## ordered In₀.₂₅Al₀.₇₅N [Amm2, #38]
DFT (PBEsol) results
calculated smallest direct gap: 1.885 eV

## Al3PO7 [R3m]
DFT-LDA results
formation energy: -3.10 eV per atom

## AgCuAsO4 [I-4]
DFT (PBEsol) results
remark: without LO-TO splitting
highest zone-center phonon: 738 cm⁻¹

## ordered Cd₀.₅Hg₀.₅S₀.₂₅Se₀.₂₅Te₀.₅ [Cmm2, #35]
DFT (PBEsol) results
formation energy: -0.31 eV per atom